Computed values

SevenNet-0 (machine-learned potential) predicts that Ta5NbC6 in C2/m (remark: without LO-TO splitting) has a maximum zone-center phonon frequency (no LO-TO splitting) of 632 cm-1.

PBEsol predicts that CoCuAl2 in P4/mmm (remark: without LO-TO splitting) has a maximum zone-center phonon frequency (no LO-TO splitting) of 362 cm-1.

PET-OMat-S (machine-learned potential) gives Al2PAs in R3m, #160 (remark: without LO-TO splitting) a maximum zone-center phonon frequency (no LO-TO splitting) of 408 cm-1.

PBEsol predicts that PdNiSi in P3m1, #156 (remark: without LO-TO splitting) has a maximum zone-center phonon frequency (no LO-TO splitting) of 369 cm-1.

PET-MAD-S 1.6 (machine-learned potential) gives WMoC in I-4m2, #119 (remark: without LO-TO splitting) a maximum zone-center phonon frequency (no LO-TO splitting) of 714 cm-1.

MACE-MPA-0 (machine-learned potential) gives LuNbO4 in P21, #4 (remark: without LO-TO splitting) a maximum zone-center phonon frequency (no LO-TO splitting) of 733 cm-1.

PBE predicts that VMoNi4 in C2/m (remark: without LO-TO splitting) has a maximum zone-center phonon frequency (no LO-TO splitting) of 281 cm-1.

PBE+D3(BJ) predicts that InGaSeTe in Cm, #8 (remark: without LO-TO splitting) has a maximum zone-center phonon frequency (no LO-TO splitting) of 268 cm-1.

PET-OMat-S (machine-learned potential) predicts that Pb3CdTe4 in C2/m (remark: without LO-TO splitting) has a maximum zone-center phonon frequency (no LO-TO splitting) of 106 cm-1.

PET-OMat-S (machine-learned potential) gives Sn2Si3CGe4 in Cm, #8 (remark: without LO-TO splitting) a maximum zone-center phonon frequency (no LO-TO splitting) of 666 cm-1.

PBE+D3(BJ) predicts that a freestanding sheet of PtS2 in P-3m1, #164 (2 layers) (remark: without LO-TO splitting) has a maximum zone-center phonon frequency (no LO-TO splitting) of 338 cm-1.

PET-MAD-S 1.6 (machine-learned potential) predicts that NbW3 in Cmmm (remark: without LO-TO splitting) has a maximum zone-center phonon frequency (no LO-TO splitting) of 201 cm-1.

MACE-MPA-0 (machine-learned potential) predicts that Ta2Nb2CN3 in C2/m, #12 (remark: without LO-TO splitting) has a maximum zone-center phonon frequency (no LO-TO splitting) of 655 cm-1.

MACE-MPA-0 (machine-learned potential) predicts that TiIrO4 in Cmmm (remark: without LO-TO splitting) has a maximum zone-center phonon frequency (no LO-TO splitting) of 664 cm-1.

SevenNet-l3i5 (machine-learned potential) predicts that RhCoAl2 in P4/mmm, #123 (remark: without LO-TO splitting) has a maximum zone-center phonon frequency (no LO-TO splitting) of 359 cm-1.

PET-OMat-S (machine-learned potential) gives Fe2CoNi in Pmmm, #47 (remark: without LO-TO splitting) a maximum zone-center phonon frequency (no LO-TO splitting) of 284 cm-1.